Calculated properties

At the r²SCAN+U level, Mg2FeF6 (space group P42/mnm, #136) (remark: the magnetic order is undecided) shows a magnetic moment of 0.44 μB/atom.